Cl<sub>8</sub>NaRbTl<sub>2</sub> (space group I-4) | r2SCAN meta-GGA | r2SCAN gap without SOC 2.62 eV
CoZnZr<sub>4</sub> (space group P4/mcc) | r2SCAN meta-GGA | ρλ along the worst axis 16.5 ×10⁻¹⁶ Ω m² | spin polarization of the current 0.0 %